Calculated properties

According to GGA-PBEsol, Sb substituting for P (next to 3 Al and 1 In) in InAl3P2As2 (Cm) (1 in 8) (remark: doubtful: it relaxed to a cell whose proportions differ from the given one's by over 8%) has a calculated widest DOS gap near the Fermi level E_F of 1.346 eV and a calculated HOMO-LUMO energy gap ΔE_HL of 1.346 eV.

According to GGA-PBEsol, the point defect V_Ni[0] (site 2 of 2) in Fe-Pt-Ni compound FePtNi2 (I4/mmm) (48-atom cell, from the pure elements) has an E_f of 1.7 eV.